Calculated properties

hexagonal MnPtGa by DFT-r2SCAN -> reflectance (450 nm) 46 %, reflectance (550 nm) 52 %, reflectance (633 nm) 51 %, reflectance (650 nm) 52 %
Au4In [P21/c] by DFT-r2SCAN -> reflectance (450 nm) 61 %, reflectance (550 nm) 69 %, reflectance (633 nm) 71 %, reflectance (650 nm) 72 %
ScPd6Pt [P4/mmm] by DFT-r2SCAN -> reflectance (450 nm) 61 %, reflectance (550 nm) 58 %, reflectance (633 nm) 56 %, reflectance (650 nm) 57 %
lanthanum scandium platinum silicide (La2ScPt3Si4) [P-4m2, tetragonal] by DFT-r2SCAN -> reflectance (450 nm) 47 %, reflectance (550 nm) 43 %, reflectance (633 nm) 50 %, reflectance (650 nm) 50 %